DFT results

Substitutional Sc on the Ge site (Sc_Ge) in tetragonal germania (charge 0, spin 1/2, about Cs symmetry, nucleus: Ge with 6 O at 1.83 to 1.97 Å, 1.97 Å from the atom with the most spin) was studied in PBEsol on HSE06 geometries, where its ⁷³Ge quadrupolar coupling constant equals 12.3 MHz and its integrated spin magnetization in the atom's Voronoi volume equals -0.005 electrons.